First-principles data

| Compound | Case | Functional | Remark | Result |
|---|---|---|---|---|
| one silver atom adsorbed on a 1T-phase HfS₂ monolayer | - | HSE06//r2SCAN+rVV10 | the same calculation in r2SCAN+rVV10 missed its lab check on barriers; the program warned about an electronic state; may depend on the cell and k-mesh | adatom migration barrier for hopping in the most favorable direction 0.135 eV |
| (1̄11)-oriented β-ZrF₄ surface | reaction Zr* + 4 F* + 2 HI(g) → Zr vacancy + ZrF2I2(g) + 2 HF(g) at a top Zr atom (originally bonded to 6 F), in-plane supercell area: 1.80 nm2 | ωB97M-V//r2SCAN+rVV10 | r2SCAN+rVV10 missed its lab check on which materials etch | net reaction energy per atom removed 3.45 eV |
| O monovacancy near the interface of Al₂O₃-capped, As-terminated In₀.₅Ga₀.₅As(001) | 1.3 Å into the amorphous Al2O3 from interface 2, the lower As-terminated (001) face of In0.5Ga0.5As against Al2O3, at a site bonded to 3 Al | HSE06 hybrid DFT | one site in one model | spin-only total magnetic moment of the supercell, charge state 0 0.00 μB; R_min(Al-Al) across the vacancy (charge 0) 2.96 Å |
| IrF₆* scission to IrF₅* + F* on Si-terminated IrSi (011) (axis convention b < a < c) precovered by 7.6 I nm⁻² | periodic surface cell of 1.57 square nanometres | RPBE//rev-vdW-DF2 | the layer rearranges into a higher form than its reference, and a lower one may exist | transition-state energy relative to the adsorbed reactant 0.11 eV |